Simulation summary

Task: estimate the r²SCAN with HSE06 band edges result for a titanium monovacancy in monoclinic Bi4Ti3O12 (Pc, No. 7) (Wyckoff position 2a at (0.58, 0.25, 0.36), chemical potentials most favourable to the defect).
Answer: charge-state +2 formation energy (EF at the VB maximum) 3.41 eV, charge-state +1 formation energy (EF at the VB maximum) 3.99 eV, charge-state 0 formation energy (EF at the VB maximum) 4.62 eV and charge-state -4 formation energy (EF at the VB maximum) 9.31 eV

Task: estimate the HSE06 hybrid DFT result for the (110) facet of monoclinic AgGaSeS (Cc, No. 9) (outermost layer Se, subsurface Ga, from the bulk band edges).
Answer: ionisation energy 6.19 eV

Q: What does r²SCAN+rVV10 give for the (211) facet of cubic La3Au3Sb4 (I-43d, No. 220) (outermost layer Au, subsurface 2 Sb, from the bulk band edges)?
A: The ionisation energy is 5.13 eV.

Task: estimate the r2SCAN meta-GGA result for the (10-11) facet of shandite Co3Sn2S2 (outermost layer a half-occupied layer of CoSn, subsurface S).
Answer: surface energy per unit area 1.03 J m-2

Q: What does r²SCAN+rVV10 give for monoclinic ordered TiTe1.5S0.5 (Pm, No. 6)?
A: The exfoliation energy (E_exf) is 19.7 meV/Å^2, the exfoliation energy per atom is 77 meV per atom, the N(EF) of the monolayer is 0.34 per eV per atom, the ΔV_vac across the monolayer is 0.07 eV and the monolayer thickness excluding van der Waals radii is 3.55 Å.

Q: What does r2SCAN meta-GGA give for a statistically disordered mixed crystal of Ca4Ir0.25Pd0.75O6 (R-3c, No. 167)?
A: The site-averaged size of the atomic-sphere spin moment on iridium is 0.46 Bohr magnetons.

Q: What does r2SCAN meta-GGA give for the (112) facet of orthorhombic DyFe2SiC (Cmcm, No. 63) (outermost layer Fe, subsurface Si)?
A: The directionally averaged tensile surface stress is 0.9 N/m.

Q: What does HSE06 hybrid DFT give for interstitial ruthenium (Ru_i) diffusion in bixbyite In2O3 (q = +2) (remark: At the highest saddle the closed shell isn't the lowest electronic state; If the spin changes on the way, to 2 unpaired electrons, the barrier in r2SCAN could be as low as 2.16 eV)?
A: The migration barrier for 3D diffusion is 2.89 eV.

Q: What does r2SCAN meta-GGA give for a neutral magnesium monovacancy in hexagonal BaMg2 (P63/mmc, No. 194) (6h site at (0.84, 0.68, 0.25), Mg-rich conditions)?
A: The unrelaxed defect formation energy is 0.91 eV.

Task: estimate the r²SCAN+rVV10 result for triclinic C16H12MnN2O4 (P-1, No. 2).
Answer: total magnetic moment per atom 0.00 Bohr magnetons per atom

Q: What does r²SCAN+rVV10 with HSE06 band edges give for interstitial hydrogen in orthorhombic La2MgZnTe5 (Cmc21, No. 36) (under the most favorable growth conditions for the defect)?
A: The energy of defect formation with the Fermi level at the gap centre is 1.89 eV.

Task: estimate the r²SCAN with HSE06 band edges result for oxygen substituting for antimony in half-Heusler TmPtSb (under the most favorable growth conditions for the defect).
Answer: energy of defect formation with the Fermi level at the gap centre 4.22 eV

Task: estimate the r2SCAN meta-GGA result for the (100) surface of YNiSb (F-43m) (ending in YSb over Ni).
Answer: vacuum work function 3.03 eV

Task: estimate the r²SCAN+U result for the (001) surface of Fe3O2(BO3) (P2/m) (ending in 2 O over Fe, from the bulk band edges).
Answer: electron affinity (EA) 4.92 eV

Task: estimate the r2SCAN meta-GGA result for the (100) facet of cubic Laves phase GdMg2 (outermost layer 2 Mg, subsurface Gd).
Answer: vacuum work function 3.54 eV

Q: What does r²SCAN+rVV10 give for the (001) surface of BiIn2GaS6 (P21/m) (ending in S over S and Bi, from the bulk band edges)?
A: The electron affinity (EA) is 4.11 eV.